DFT results

Within DFT (r2SCAN), Sr2TiPt4Sn3 (P-4m2) is found to have a mean Bader basin volume (Sr) of 18.9 Å³, a mean Bader basin volume (Ti) of 12.8 Å³, a mean Bader basin volume (Pt) of 28.0 Å³ and a mean Bader basin volume (Sn) of 21.0 Å³.
Within DFT (r2SCAN), BaO9Rb4Si3 (Ama2) is found to have a mean Bader basin volume (Rb) of 24.6 Å³, a mean Bader basin volume (Ba) of 24.4 Å³, a mean Bader basin volume (Si) of 2.9 Å³ and a mean Bader basin volume (O) of 17.6 Å³.
Co4GaSc4 (C2/m) was studied in DFT (r2SCAN), where its mean Bader basin volume (Sc) equals 11.8 Å³, its mean Bader basin volume (Co) equals 20.3 Å³ and its mean Bader basin volume (Ga) equals 18.6 Å³.
Within DFT (r2SCAN), La2NbO6Yb (P21/c) is found to have a mean Bader basin volume (La) of 18.6 Å³, a mean Bader basin volume (Yb) of 12.9 Å³, a mean Bader basin volume (Nb) of 10.3 Å³ and a mean Bader basin volume (O) of 13.5 Å³.
B2GdLi3O6 (P21/c) was studied in DFT (r2SCAN), where its mean Bader basin volume (Li) equals 3.0 Å³, its mean Bader basin volume (Gd) equals 14.1 Å³, its mean Bader basin volume (B) equals 1.6 Å³ and its mean Bader basin volume (O) equals 16.5 Å³.
Within r²SCAN+rVV10, Bi3Pd2Sr (C2/m) is found to have a mean Bader basin volume (Sr) of 19.6 Å³, a mean Bader basin volume (Pd) of 23.6 Å³ and a mean Bader basin volume (Bi) of 30.0 Å³.
Within DFT (r2SCAN), RhTi2V2 (I4/mmm) is found to have a mean Bader basin volume (Ti) of 10.9 Å³, a mean Bader basin volume (V) of 14.9 Å³ and a mean Bader basin volume (Rh) of 21.2 Å³.
Within DFT (r2SCAN), Mo2O11P2 (Pnma) is found to have a mean Bader basin volume (Mo) of 8.8 Å³, a mean Bader basin volume (P) of 2.7 Å³ and a mean Bader basin volume (O) of 15.9 Å³.